the aqueous cleavage of the B-N bond of B(OH)2-NHBH2 (a cluster model of boron nitride) by acid hydrolysis with H3O⁺ (3 further explicit waters, etchant at 1 mol/L, an alternative to the lowest path found, associative path) was studied in PBE0-D3(BJ)/SMD//B3LYP-D4 (remark: this method missed its lab check; probably too high, as the hydronium must stay beside the bond), where its Gibbs free energy of activation ΔG‡ at 25 °C for the greatest climb from the reactants or any previously reached minimum equals 102.9 kJ mol⁻¹. Within ωB97M-V/SMD//B3LYP-D4, the aqueous cleavage of the Si-O bond of Si(OH)3-OGa(OH)2(H2O) (a cluster model of a silicate of Ga) by water (3 further explicit waters, in pure water, an alternative to the lowest path found, associative path) (remark: this method missed its lab check; the metal has fewer neighbors than in many solids, so may react far more easily than its film; the metal may hold too few waters; forms with a further bridge, which can be much lower, were left out) is found to have a Gibbs free energy of activation ΔG‡ at 25 °C for the greatest climb from the reactants or any previously reached minimum of 77.9 kJ mol⁻¹.